DFT results

cadmium telluride, conduction electrons | HSE06 + SOC | thermopower at 900 K for a doping level of 1e+18 cm⁻³: -348 uV/K | thermopower at 900 K for a doping level of 1e+19 cm⁻³: -168 uV/K